Computed values

hexagonal As1 C2 Cu1 Mn4 (P-6m2) by PET-OMat-S (machine-learned potential) → C44 46.06 GPa, Poisson's ratio ν_H in the Hill approximation 0.354, longitudinal sound speed in the polycrystalline material 5.675 km/s, polycrystalline transverse sound velocity 2.695 km/s, elastic-constant Debye temperature T_D 403.8 K
trigonal Al3 Co1 Ni2 (P-3m1) by PET-OMat-S (machine-learned potential) → C44 52.51 GPa, Poisson's ratio ν_H in the Hill approximation 0.334, longitudinal sound speed in the polycrystalline material 6.333 km/s, polycrystalline transverse sound velocity 3.163 km/s, elastic-constant Debye temperature T_D 462.5 K
ScPdNiGa (F-43m) by r²SCAN → C44 53.96 GPa, Poisson's ratio ν_H in the Hill approximation 0.382, longitudinal sound speed in the polycrystalline material 4.961 km/s, polycrystalline transverse sound velocity 2.170 km/s, elastic-constant Debye temperature T_D 297.2 K
tetragonal ordered TaMo0.75W0.25 (P4/mmm) by PET-OMAD-S (machine-learned potential) → C44 46.09 GPa, Poisson's ratio ν_H in the Hill approximation 0.384, longitudinal sound speed in the polycrystalline material 4.392 km/s, polycrystalline transverse sound velocity 1.903 km/s, elastic-constant Debye temperature T_D 252.1 K
Sr2MgTe3 (P-3m1) by PET-OMAD-S (machine-learned potential) → C44 28.50 GPa, Poisson's ratio ν_H in the Hill approximation 0.257, longitudinal sound speed in the polycrystalline material 3.733 km/s, polycrystalline transverse sound velocity 2.136 km/s, elastic-constant Debye temperature T_D 221.9 K
rhombohedral Cu3 Mg1 S2 Se2 (R3m) by MACE-MPA-0 (machine-learned potential) → C44 13.32 GPa, Poisson's ratio ν_H in the Hill approximation 0.376, longitudinal sound speed in the polycrystalline material 4.376 km/s, polycrystalline transverse sound velocity 1.953 km/s, elastic-constant Debye temperature T_D 238.6 K
tetragonal B1 Li1 Mg1 N2 (I-4m2) by PET-OMAD-S (machine-learned potential) → C44 7.59 GPa, Poisson's ratio ν_H in the Hill approximation 0.379, longitudinal sound speed in the polycrystalline material 7.668 km/s, polycrystalline transverse sound velocity 3.388 km/s, elastic-constant Debye temperature T_D 488.5 K
rhombohedral B2 Bi1 Ca1 O7 Sb1 (R3) by MACE-MPA-0 (machine-learned potential) → C44 31.54 GPa, Poisson's ratio ν_H in the Hill approximation 0.409, longitudinal sound speed in the polycrystalline material 4.622 km/s, polycrystalline transverse sound velocity 1.811 km/s, elastic-constant Debye temperature T_D 259.9 K